Computed values

Q: What does ωB97M-V/SMD//B3LYP-D4 give for the aqueous cleavage of the Si-Br bond of Si(SiH3)3-Br (a cluster model of silicon after a halogen's etch) by OH⁻ (2 further explicit waters, etchant at 1 mol/L, direct path with no adduct) (remark: this method missed its lab check)?
A: The electronic energy of the reactant complex relative to the separated reactants is -25.3 kJ/mol and the electronic energy of the product complex relative to the separated reactants is -160.4 kJ/mol.

Task: estimate the ωB97M-V/SMD//B3LYP-D4 result for the aqueous cleavage of the Si-O bond of Si(CH2OH)(OH)2-OSiH3 (a cluster model of a low-k film or a silane's monolayer) by OH⁻ (3 further explicit waters, etchant at 1 mol/L, associative path) (remark: this method missed its lab check).
Answer: electronic energy of the reactant complex relative to the separated reactants -90.0 kJ/mol, electronic energy of the first transition state relative to the separated reactants (Si-O forms and H transfer) -52.5 kJ/mol, electronic energy of the intermediate relative to the separated reactants (adduct) -90.8 kJ/mol, electronic energy of the second transition state relative to the separated reactants (Si-O breaks) -64.0 kJ/mol and electronic energy of the product complex relative to the separated reactants -87.5 kJ/mol